Simulation summary

compound	space group	case	method	result
monoclinic Ti3O3N2	Cm, #8	-	r2SCAN meta-GGA	RI for light linearly polarised in the direction θ = 57° (from z), φ = 0° (from x) 2.651; RI for light linearly polarised in the direction θ = 33° (from z), φ = 180° (from x) 2.799; n (E ∥ b) 2.861
monoclinic Er(OH)2Cl	P21/m, #11	-	r2SCAN+rVV10	√⟨u²⟩ per Cartesian component for Er at 298 K 0.078 Å; √⟨u²⟩ per Cartesian component for O at 298 K 0.087 Å; √⟨u²⟩ per Cartesian component for H at 298 K 0.159 Å; √⟨u²⟩ per Cartesian component for Cl at 298 K 0.104 Å
rhombohedral NaCa3RuO6	R-3c, #167	temperature: 300 K	r2SCAN meta-GGA	phonon frequency at 50% of cumulative κ_lat (grain size 100 nm) 97 1/cm; phonon frequency at 90% of cumulative κ_lat (grain size 100 nm) 255 1/cm
orthorhombic Nb2SbO7F	Cmmm, #65	hole transport	HSE06+SOC	thermopower S with 1e+18 carriers/cm³ at room temperature 685 μV/K; thermopower S with 1e+19 carriers/cm³ at room temperature 487 μV/K; thermopower S with 1e+20 carriers/cm³ at room temperature 291 μV/K; thermopower S with 1e+21 carriers/cm³ at room temperature 110 μV/K
orthorhombic MgCdTe2	Pmc21, #26	-	r2SCAN meta-GGA	refractive index for light polarized along the a axis 2.445; n (E ∥ b) 2.431; n (E ∥ c) 2.455
leningradite (PbCu3V2O8Cl2)	-	-	r2SCAN meta-GGA	F_vib(50 K) 60 meV per atom; F_vib(100 K) 58 meV per atom; F_vib(200 K) 45 meV per atom; F_vib(298 K) 24 meV per atom; F_vib(600 K) -78 meV per atom; F_vib(1000 K) -269 meV per atom
CsCl-type CaHg	-	-	PBEsol+SOC	resistivity temperature coefficient α at room temperature 0.34 % per K; 77 K resistivity 4.1 μΩ·cm; lowest 8 nm nanowire resistivity among the three axes at room temperature 24 μΩ·cm; current-weighted average electron MFP ⟨ℓ⟩ at room temperature 7.1 nm; Drude lifetime τ_D at room temperature 8.8 fs; Wiedemann–Franz electronic thermal conductivity at room temperature 41 W m⁻¹ K⁻¹
TiV3O8	P1	-	r2SCAN+U	heat capacity per unit mass at constant volume and 298 K 0.661 kJ/(kg K)